Computed values

1. ZrGaSi₂ in Cmcm: r²SCAN ΔEf -0.41 eV/atom
2. ThOsSi3 in I4mm: r²SCAN ΔEf -0.69 eV/atom
3. Sr impurity in a 5 nm Ga₁₉In₁₇N₃₆ layer: VASP (PBE+U) defect energy level relative to the valence band maximum 0.7518 eV, nonradiative electron capture barrier 0.141 eV, log₁₀ of the Shockley-Read-Hall (SRH) carrier lifetime -8.40 s, IQE at 1000 A/cm² 27.7 %
4. Rb2Re3Se6 in C2/c: r²SCAN ΔEf -0.80 eV/atom
5. NaBaSrPt in P3m1: r²SCAN total magnetic moment per atom 0.00 μB per atom
6. BaPtCu in P63/mmc: r²SCAN atomic volume 24.6 Å^3/atom
7. K2Cu9S6 in Pm: r²SCAN ΔEf -0.46 eV/atom
8. Si: the Si(001) surface with 1 B, 1 Cl and 4 H added, structure 0e9c39: our DFT code (PBEsol) total energy change from the initial state -4.10 eV
9. BAs grown at 880 °C (anion share 0.2) with Be at a doping level of 10^19 cm⁻³: VASP (PBEsol with hybrid band edges) log10 p (cm^-3) 19.00, acceptor transition level relative to the VBM 0.0474 eV, chemical-potential supersaturation -0.0796 eV
10. CsRh₂BiSb in I4mm: GGA-PBE total magnetic moment per atom 0.00 μB per atom
11. Pb₄CdO₄I₂ in C2/m: r2SCAN+rVV10 ΔEf -1.16 eV/atom
12. KLi5O3 in P21/m: r2SCAN+rVV10 calculated minimum direct band gap 4.16 eV
13. IrB₃S₃ in Cm: r²SCAN atomic volume 12.2 Å^3/atom
14. AlIn3As4 on AlGa3As2Sb2 at +0.25% strain, cation first: GGA-PBEsol barrier layer strain (absolute value) 1.26 %
15. TlBiO₂(NO₃)₂ in P2/c: G0W0 from r2SCAN calculated fundamental band gap from G₀W₀ 3.20 eV
16. Nd2Re3Si5 in P4/mnc: r²SCAN mass per unit volume 9.49 g/cc, energy above the convex hull of competing phases -7 meV atom⁻¹, electronic DOS g(EF) 0.36 per eV per atom
17. SrSnSe₂ in Pmn2₁: HSE calculated minimum direct band gap 1.07 eV
18. BaAg₂S₂ in P3̄m1: r2SCAN+rVV10 mass per unit volume 5.86 g/cc, energy above the convex hull of competing phases 10 meV atom⁻¹, energy of cohesion 4.00 eV/atom
19. ordered W₀.₂₅Mo₁.₇₅N₃ in Cm: r²SCAN calculated band gap 0.00 eV
20. PaO(PO4) in C2/c, interstitial H: the study of a defect (r2SCAN, against HSE06's band edges) ΔEf of the defect at midgap under optimal growth conditions for its formation 0.19 eV
21. defect chalcopyrite CdAl₂Te₄: r²SCAN mass per unit volume 4.86 g/cc, energy above the convex hull of competing phases -22 meV atom⁻¹, energy of cohesion 3.06 eV/atom; vs experiment: density 5.1 g/cm³ (defect chalcopyrite, structure assignment uncertain)
22. Ti₆CN₆ in R3̄, Heᵢ: r²SCAN binding energy of a single interstitial He atom -1.02 eV, volume occupied by a single inserted He atom 2.3 Å^3, change in total magnetization of the cell upon insertion of one He atom 0.00 μ_B
23. La₂O₂Te in I4/mmm: an optimally tuned hybrid with spin-orbit coupling calculated band gap 3.02 eV
24. CaScO₂Cl in C2/m: r²SCAN total magnetic moment per atom 0.00 μB per atom